Zr₂TiCo₃Cu₆ in Fmmm, (001)-plane biaxial strain: -0.8% / r2SCAN meta-GGA / V/N 13 Å^3/atom
SrAu₃Al₂ in P6/mmm / r²SCAN+SOC / V/N 20 Å^3/atom
CaLaAuGa in F-43m / r2SCAN meta-GGA / V/N 26 Å^3/atom
TaMn2P2 in I4/mmm / optPBE-vdW / V/N 13 Å^3/atom